Simulation summary

We ran DFT-r2SCAN on intermetallic La3NiAg in C2/m and found that its elastic constant (C46) is -4.9 GPa.